First-principles data

With r²SCAN+D3(BJ), we obtain for NaHTi2O5 [Cm] a formation energy of -2.6 eV/atom.
Calculations on TiVGeSi3 [No. 5] with DFT-PBE yield a formation energy of -0.4 eV/atom.
With DFT-PBE, we obtain for MgCuO2 [P-6m2] a formation energy of -1.6 eV/atom.
Calculations on PbCdS2 [No. 156] with DFT-PBE yield a formation energy of -0.5 eV/atom.